Computed values

KLiMnCl6 (P312, #149), neutral native Cl interstitial (Cl_i), 27-atom supercell
functional: r2SCAN
net spin moment of the cell: 10 μB
largest spin moment on one atom: 3.407 μB